r2SCAN+rVV10 gives the band of the antisymmetric Mo-O stretch of O bonded to Mo (one mode per cell) at the reacting site after the step O-H* + MoO2Cl2 → O-MoO2Cl* + HCl on OH/H-terminated GaAs(110) (one OH on each surface Ga, one H on each surface As) (1.4 nm² per periodic cell) (remark: the product may have lower forms) a harmonic normal-mode frequency of 955 cm-1 and a harmonic frequency with H replaced by D of 952 cm-1.
r2SCAN+rVV10 predicts that the band of the bend of OH bonded to Si (mixed with the Si-O stretch of OH bonded to Si; motion of the slab's own bonds; the 3rd highest in wavenumber of 3 such; one mode per cell) at the reacting site after the step O-H* + SiPh(OMe)3 → O-SiPh(OMe)2* + MeOH on α-cristobalite SiO2(101) with 4.9 single silanols per nm² (1.6 nm² cell) (remark: such values missed their lab check in r2SCAN+rVV10; the product may have lower forms) has a harmonic normal-mode frequency of 888 cm-1.
rev-vdW-DF2 gives the band of the rock of CH3 bonded to C (mixed with the rock of CH2 bonded to C and O; the 3rd highest in wavenumber of 3 such; 4 modes per cell) at the reacting site after the step O-H* + Si(OEt)4 → O-Si(OEt)3* + EtOH on a-InGaZnO₄ with 6.9 surface OH sites per nm² (1.2 nm² per periodic cell) (remark: such values missed their lab check in r2SCAN+rVV10; one small patch, and a learned potential made the glass; the product may have lower forms) a harmonic freq. (intensity-weighted avg.) of 774 cm-1.
rev-vdW-DF2 predicts that the band of the scissor of CH2 bonded to three Ru (one mode per cell) at the reacting site after the step Me* → CH2* + H* (earlier: Me is adsorbed alone) on Ru(0001) with no preadsorbed species (1.0 nm² per periodic cell) (remark: such values missed their lab check in r2SCAN+rVV10; the product may have lower forms) has a harmonic normal-mode frequency of 1516 cm-1.
RPBE at r2SCAN's lattice predicts that the Va_O–Hᵢ complex in tetragonal zirconium(IV) silicate [I4₁/amd] (charge -3, C1 symmetry, local vibrational mode: the highest of 3, mainly a stretch of Zr-H) has a mode frequency (harmonic) of 1611 cm-1.
GGA-PBEsol gives the band of the Si-H stretch of SiH bonded to three Si (2 modes per cell) at the reacting site after the step SnH4(g) → SnH3* + H* (at two bonded surface atoms (bare Si and bare Si)) on otherwise hydrogen-covered silicon (110) face (1.3 nm² per periodic cell) (remark: the product may have lower forms) a harmonic freq. (intensity-weighted avg.) of 2087 cm-1.
r2SCAN+rVV10 gives the band of the Si-N stretch of NH2 bonded to Si (mixed with the motion of the slab's own bonds; 7 modes per cell) at the reacting site before the step N-H* + MoCl5 → N-MoCl4* + HCl on β-Si3N4(0001) with 6.0 NH2 and 6.0 NH per nm² (1.5 nm² cell) (remark: such values missed their lab check in r2SCAN+rVV10) a harmonic freq. (intensity-weighted avg.) of 835 cm-1 and a harmonic frequency with H replaced by D of 791 cm-1.
r²SCAN gives the B_Si–B_Si complex in 3C-carborundum [F-43m] (3C polytype, charge -1, Cs symmetry, local vibrational mode: the highest of 4, mostly of atoms other than the defect's B and B, in a phonon gap) (remark: its lab check passed, but had no case like this) a mode frequency (harmonic) of 716 cm-1 and a harmonic frequency with both ¹¹B atoms of the defect replaced by ¹⁰B of 718 cm-1.
r2SCAN+rVV10 gives the band of the rock of CH3 bonded to three Mo (the higher in wavenumber of 2 such; one mode per cell) at the reacting site before the step Me* + H* → CH4 (earlier: CH4 dissociates at a bond to H) on Mo(110) with no preadsorbed species (1.1 nm² per periodic cell) (remark: such values missed their lab check in r2SCAN+rVV10) a harmonic normal-mode frequency of 588 cm-1 and a harmonic frequency with H replaced by D of 437 cm-1.
RPBE at r2SCAN's lattice predicts that the N_O–Y_Hf complex in ferroelectric orthorhombic hafnium(IV) oxide (charge 0, at a 3-fold site of O, C1 symmetry, local vibrational mode: the only one) (remark: its lab check passed, but had no case like this; may lie within the host's longitudinal optical band) has a mode frequency (harmonic) of 798 cm-1.
rev-vdW-DF2 predicts that the band of the bend of CH bonded to two C and Ru (mixed with the C-C stretch of CH bonded to two C and Ru; the 3rd highest in wavenumber of 5 such; 3 modes per cell) at the reacting site after the step O-H* + Ru(EtCp)2 → O-Ru(EtCp)* + EtCpH on hydroxylated α-Al₂O₃(0001) slab bearing 15.3 bridging OH per square nanometer of surface (1.4 nm² per periodic cell) (remark: such values missed their lab check in r2SCAN+rVV10; the product may have lower forms) has a harmonic freq. (intensity-weighted avg.) of 1003 cm-1.
r2SCAN+rVV10 gives the band of the symmetric Si-C stretch of CH3 bonded to Si (one mode per cell) at the reacting site before the step Cl* + SiMe3* → SiMe3Cl (earlier: SiMe3Cl dissociates at its bond to Cl) on Ir(111) with no preadsorbed species (1.0 nm² per periodic cell) (remark: such values missed their lab check in r2SCAN+rVV10) a harmonic normal-mode frequency of 618 cm-1 and a harmonic frequency with H replaced by D of 554 cm-1.
rev-vdW-DF2 gives the band of the Hf-Cl stretch of Cl bonded to Hf (one mode per cell) at the reacting site before the step O-H* + O-HfCl3* → (O)2HfCl2* + HCl (earlier: HfCl4 binds at O-H and loses Cl as HCl) on hydroxylated (-111)-oriented monoclinic ZrO₂ surface with 4.5 × 10¹⁴ bridging OH/cm² (1.3 nm² per periodic cell) (remark: such values missed their lab check in r2SCAN+rVV10; less sure, as it couples to atoms that were held) a harmonic normal-mode frequency of 335 cm-1.
RPBE predicts that the O_Se–Ta_W complex in 2H-tungsten(IV) selenide (2H polytype, at the measured lattice, charge -1, Cs symmetry, local vibrational mode: the 3rd highest of 4) has a mode frequency (harmonic) of 465 cm-1.
r²SCAN predicts that the As_N–B_Ga complex in gallium mononitride (charge +4, C1 symmetry, local vibrational mode: the 2nd highest of 5 found about its light atoms) (remark: further local modes may be missing) has a mode frequency (harmonic) of 988 cm-1, a harmonic local-mode frequency with boron-10 substituted for the defect's boron-11 atom of 1021 cm-1 and a harmonic wavenumber after ¹⁴N → ¹⁵N isotope substitution at an N site 1.47 Å from the defect B atom of 981 cm-1.
GGA-PBEsol gives the band of the O-H stretch of OH bonded to three La (the higher in wavenumber of 2 such; one mode per cell) at the reacting site before the step O-H* + O-HfCl3* → (O)2HfCl2* + HCl (earlier: HfCl4 binds at O-H and loses Cl as HCl) on hydroxylated h-La₂O₃(0001) slab carrying 10.0 OH groups per nm² (1.2 nm² per periodic cell) (remark: such values missed their lab check in r2SCAN+rVV10; one of several forms of this termination) a harmonic normal-mode frequency of 3711 cm-1.